fcc Ir [#225], Re substitutional (Re_Ir) by DFT-r2SCAN (remark: the same calculation in PBEsol missed its lab check) -> relaxation volume 0.3 Å³, rate of change of formation energy with (111) in-plane biaxial tensile strain -11 meV/%, dE_f/dε (uniaxial stress ∥ [100], tensile ε > 0) -3 meV/%
W(110) (clean surface), reaction imidazole → N2C3H3* + H* (by N-H scission), lateral cell area 1.13 nm², under 10 Pa of gas by transition-state theory on rev-vdW-DF2//r2SCAN+rVV10 (remark: this method missed its lab check on sticking probabilities; with estimated vibrations) -> Arrhenius activation energy for reaction from the adsorbed state (250 °C) 0.95 eV, decadic logarithm of the rate coefficient in s⁻¹ for reaction out of the adsorbed state at 250 °C 4.6, log10(k_−1/s⁻¹) for the reverse step at 250 °C 1.2, lg of the reactive collision probability at the surface at 250 °C 0.0
amorphous SiO2 with 4.1 OH/nm², reaction O-[C4H12NSi]* + MoF6 → O-MoF5* + [C4H12NSi]F at a full inhibitor layer of bis(dimethylamino)dimethylsilane (bound by SiMe2(NMe2)2 + H* → SiC4H12N* + C2H7N; 2.1 per nm²), slab cell with a surface area of 1.45 nm² by optB88-vdW//r2SCAN+rVV10 (remark: not checked against measurements; its electronic state is in doubt; one patch of a glass that a learned potential made; the slab has a lower form) -> reaction energy from the separated reactants to the separated products 0.16 eV
H adatom on the Rh(111) surface with an initial CN areal density of 2.0 nm⁻², lateral cell area: 1.01 nm² by RPBE//rev-vdW-DF2 (remark: the same calculation in rev-vdW-DF2 missed its lab check on clean surfaces) -> H2(g)-referenced formation energy -0.33 eV, coverage-induced change in adsorption energy from the clean surface (positive if weaker) 0.04 eV
gas-phase protolysis Mo(CH2CHCH2)Cp(CO)2 + N2H4 → Mo(CH2CHCH2)(NH2NH)(CO)2 + CpH by ωB97X-D3(BJ) -> reacting Mo-C bond length in reactant 1 2.29 Å, Mayer bond order of the reacting Mo-C bond in the first reactant 1.94, Hirshfeld charge q_Mo in reactant 1 0.38 e, internuclear distance of the reacting H–N bond in the second reactant 1.02 Å, H–N Mayer bond order in the second reactant (reacting bond) 0.99
oxygen replacing one aluminum atom in the outermost layer of the (110) surface of RhAl terminated by aluminum and rhodium, O moves off-site on relaxation by BEEF-vdW on rescaled rev-vdW-DF2 geometries (remark: the same calculation in rev-vdW-DF2 missed its lab check on pure metals; metastable, as the impurity lies lower away from the site) -> energy to replace one aluminum atom with oxygen, using gaseous H2O minus H2 as the source and solid aluminum as the sink 2.77 eV, ΔE_seg (this site minus the equivalent site at 4.3 Å depth) -2.46 eV
reaction B(O)H(g) → BO(g) + H(g) by B2GP-PLYP-D3(BJ)//ωB97X-D3(BJ) (remark: not checked against measurements) -> bond dissociation energy D_0 4.72 eV
otherwise bare NiSi(010) slab (Pnma, with b the smallest lattice parameter) carrying 14.2 H adatoms per nm², A = 1.13 nm² per surface cell by r2SCAN+rVV10 (remark: a rebuilt layer, which a real surface needn't reach; the starting surface has a lower form) -> number of broken back bonds per cell 4
amorphous Al2O3 with 7.2 OH/nm², reaction O-H* + MoO2Br2 → O-MoO2Br* + HBr at a full inhibitor layer of acetic acid (bound by AcOH + OH* → C2H3O2* + H2O; 5.4 per nm²), slab cell with a surface area of 1.11 nm² by ωB97M-V//r2SCAN+rVV10 (remark: not checked against measurements; one patch of a glass that a learned potential made; the reference layer relaxed to a lower form; the slab has a lower form) -> transition-state energy referenced to the reactants at infinite separation 0.93 eV, activation energy from the adsorbed state 1.98 eV, transition-state energy difference between the inhibited and uninhibited surfaces (inhibited − uninhibited, each at its best site) 1.86 eV, reaction energy from the separated reactants to the separated products 0.95 eV
amorphous SiCN:H dielectric whose H atomic fraction is 39% (represented by Si36N22C28H54), reaction Si-H + HBr → Si-Br + H2 of one molecule with one Si-H bond, scissile bond 1.5 Å, one site picked for a low-lying TS, Si reaction center bound to 1 H, 2 N and 1 C, departing H bound to 1 Si by PBE0-D3(BJ) on r2SCAN+rVV10 geometries (remark: the same calculation in r2SCAN+rVV10 missed its lab check on reaction energies; the glass is a bond-switching model) -> reaction energy E_rxn (w.r.t. the isolated molecule and bare glass, by-product outgassed, negative if downhill) -1.10 eV
Al(N(CH3)2)2(Me-amd) adsorbed on Al-terminated RuAl(100), Me-amd: N,N'-dimethylacetamidinate by detailed balance with unit sticking on r2SCAN+rVV10//rev-vdW-DF2 (remark: the same calculation in rev-vdW-DF2 missed its lab check on binding energies) -> log10(kd/s⁻¹) for desorption at 200 °C -7.1, log10(kd/s⁻¹) for desorption at 300 °C -1.7, log10(kd/s⁻¹) for desorption at 400 °C 2.1
gas-phase dissociation VO(OiPr)3 → VO(OiPr)2 + OiPr by ωB97M-V//ωB97X-D3(BJ) (remark: not checked against measurements) -> bond dissociation energy D_0 3.55 eV